1. monoclinic HfO2 (P21/c), interstitial Ru, charge -1, spin 1/2, about C1 symmetry, nucleus: Hf with 7 O at 2.11 to 2.29 Å and 1 Ru at 2.72 Å, 2.72 Å from the atom with the most spin: r2SCAN on HSE06 geometries (remark: hardly checked against measurements for such a metal; this charge is never the stable one; the isotropic part lacks core polarization) isotropic hyperfine coupling constant of ¹⁷⁷Hf -8.47 MHz, b(¹⁷⁷Hf) in A∥ = a + 2b -0.57 MHz